With LAK, we obtain for the neutral W vacancy in WMn2 (Fd-3m) (24-atom cell) a DOS within ~0.4 eV of EF of 1.153 states/eV per atom.
Calculations on MgAl3Sc2Cd2 (Immm) with r2SCAN meta-GGA yield a DOS within ~0.4 eV of EF of 0.446 states/eV per atom.
Calculations on a Si dopant on a Cr site in CrIr3 (Pm-3m) (1 in 8) with r2SCAN+rVV10 (remark: doubtful: it includes the strain energy of another functional's geometry) yield a ΔE_sub of 0.32 eV.
With r2SCAN meta-GGA, we obtain for a neutral Hg-on-Te antisite (site 3 of 5) in Hg2Zn3Te5 (Cm) (30-atom cell) an average displacement of first-nearest-neighbor atoms away from the defect site of 0.038 Å and a max. displacement of host atoms of 0.204 Å.
Calculations on the (110) surface of Zr3GeO (Cmcm) (13.4 Å film) with DFT (PBEsol) yield a DOS within ~0.2 eV of EF of 0.664 states/eV per atom.
Calculations on NbTeSeI2 (C2/m) with r2SCAN+D3(BJ) yield a me* of 0.68 m_0.
Calculations on a (11-20)-oriented In4AlN3P2 surface (R3m) (5.5 Å film) with r2SCAN meta-GGA yield a theoretical smallest direct gap of 0.714 eV.
With DFT-LDA, we obtain for SrSi2 (P-3m1) a DOS within ~0.4 eV of EF of 0.242 states/eV per atom.
Calculations on S substituting for P in BaSrPd2P2 (P-3m1) (1 in 8) with HSE06 hybrid DFT (remark: doubtful) yield a DOS within ~0.4 eV of EF of 0.260 states/eV per atom.
Calculations on Sr2RuFeO6 (C2/m) with r2SCAN meta-GGA yield an a of 9.613 Å, a b lattice parameter of 5.546 Å and a lattice parameter c of 5.583 Å.
With HSE06 hybrid DFT, we obtain for the neutral S vacancy in Pb2CdSSe2 (I4mm) (30-atom cell, from the pure elements) (remark: doubtful: it includes the strain energy of another functional's geometry) a ΔEf of 2.20 eV.
Calculations on Ca4PdAu2Ag (R-3m) with DFT (PBEsol) yield an elastic tensor component C33 of 91.98 GPa, an elastic tensor component C44 of 19.32 GPa, a Poisson's ratio (Voigt–Reuss–Hill average) of 0.323, a longitudinal sound velocity vl (polycrystalline) of 3.413 km s⁻¹, a polycrystalline transverse sound velocity of 1.747 km s⁻¹ and an elastic-constant Debye temperature TD of 206.1 K.